Computed values

When Sr5Cd4Al (#123) is calculated with GGA-PBEsol, the lattice constant a is 3.968 Å, the lattice constant c is 19.73 Å, the density is 4.890 g/cm³ and the mean distance to the nearest neighbour is 3.421 Å.
We ran GGA-PBEsol on InGa2P3 (#156) and found that its lattice constant a is 3.948 Å, its lattice constant c is 9.715 Å, its density is 4.395 g/cm³, its mean distance to the nearest neighbour is 2.382 Å, its shortest distance from In to its first shell of neighbours is 2.480 Å and its longest distance from In to its first shell of neighbours is 2.539 Å.